Simulation summary

triclinic Pt₇Cu₄(010) surface (space group P-1), 4.6 Å thin film; r2SCAN+SOC; workfunction: 5.3 eV
hexagonal LaIrGe(11-20) surface (space group P6₃/mmc), 4.3 Å thin film; HSE06 (remark: doubtful); workfunction: 3.3 eV
CaScTaIr2 (space group I-4m2), (100) surface, 4.3 Å film; PBEsol; workfunction: 3.4 eV
Mg6Si2N (space group Fm-3m), (111) surface, 14.6 Å film; r2SCAN+rVV10; workfunction: 4.0 eV
tetragonal YMn₂Si₂(100) surface (space group I4/mmm), 3.8 Å thin film; HSE12 (remark: doubtful); workfunction: 4.1 eV
tetragonal ordered Hf₁.₅Zr₀.₅Pd(110) surface (space group P4mm), 9.3 Å thin film; r2SCAN; workfunction: 3.8 eV
hexagonal MgIn₂P₂(10-10) surface (space group P6₃/mmc), 6.8 Å thin film; PBEsol; workfunction: 4.9 eV
tetragonal Pd₄Te(001) surface (space group P-42₁c), 14.4 Å thin film; r2SCAN; workfunction: 4.7 eV
tetragonal ZrTaC₂(001) surface (space group P4/nmm), 9.1 Å thin film; r2SCAN+SOC; workfunction: 3.2 eV
Ta3W4 (space group I4/mmm), (101) surface, 9.5 Å film; r2SCAN+SOC; workfunction: 4.1 eV
MgLaPd₂Ge₂, slab model of the (10-10) surface, slab thickness of about 8 Å, surface indexed in the ordered cell; HSE06; workfunction: 4.6 eV
tetragonal Nb₂Co₂In(100) surface (space group P4/mbm), 3.5 Å thin film; LDA (remark: doubtful); workfunction: 4.4 eV
tetragonal Rh₅Zn(101) surface (space group P4/mmm), 10.5 Å thin film; HSE12s; workfunction: 4.6 eV
monoclinic CaY₃Bi₄(010) surface (space group P2/c), 8.8 Å thin film; HSEsol; workfunction: 4.4 eV
Ta5W4Cu (space group P4/mmm), (110) surface, 4.5 Å film; LDA; workfunction: 4.5 eV
ZrAuZn₂, slab model of the (110) surface, ~9 Å thick, outermost Zn replaced by Cd; v2-sregTM; workfunction: 4.0 eV
tetragonal VW(100) surface (space group P4/nmm), 9.2 Å thin film; r2SCAN+SOC; workfunction: 4.1 eV
BaMgAuGa2 (space group Imm2), (010) surface, 11.4 Å film; r2SCAN; workfunction: 3.4 eV
cubic MgPt₃(111) surface (space group Pm-3m), 6.8 Å thin film; PBEsol; workfunction: 5.0 eV
tetragonal Sc₄Ru₃Si(110) surface (space group P4/mmm), 9.1 Å thin film; r2SCAN+SOC; workfunction: 4.1 eV
monoclinic Ca₃Zn₂Si₄(010) surface (space group C2/m), 8.2 Å thin film; PBEsol; workfunction: 3.6 eV
monoclinic Y₃Co₂Sn₃(010) surface (space group C2/m), 8.6 Å thin film; AM05; workfunction: 3.7 eV
Hf2Ru6C (space group Fm-3m), (111) surface, 18.3 Å film; HISS; workfunction: 4.5 eV
CaMgGa₂Al, slab model of the (100) surface, ~11 Å thick, outermost Al replaced by Sn; HISS; workfunction: 4.0 eV